{"formula": "GaAs", "sg": "F-43m", "case": "Cr on Ga's site at the perfect screw dislocation, Burgers vector 1/2⟨110⟩, line along ⟨110⟩, core structure: glide set, reconstructed with a double period, one defect per 16.0 Å of line", "xc": "DFT (r2SCAN)", "d_min(Cr–X) in bulk, X = any neighboring atom, charge state -1 [Å]": 2.46, "q_Löwdin(Cr), bulk, defect charge -1 [e]": 0.86, "Hirshfeld-projected atomic moment of chromium in the bulk for defect charge -1 [Bohr magnetons]": 3.57}
{"formula": "elemental silicon", "sg": "Fd-3m", "case": "Cr_Si at the perfect screw dislocation, Burgers vector 1/2⟨110⟩, line along ⟨110⟩, core structure: glide set, reconstructed with a double period, one defect per 15.4 Å of line", "xc": "DFT (r2SCAN)", "shortest bond length of Cr at the dislocation core in the -1 charge state [Å]": 2.35, "Löwdin charge on Cr at the dislocation core in charge state -1 [e]": 0.72, "Hirshfeld magnetic moment of Cr at the dislocation core in charge state -1 [Bohr magnetons]": 3.14, "core-centre distance of the minimum-energy site, charge -1 [Å]": 0.7, "excess Voronoi volume of its most stable site in the clean dislocation core, for charge state -1 [%]": 4.5}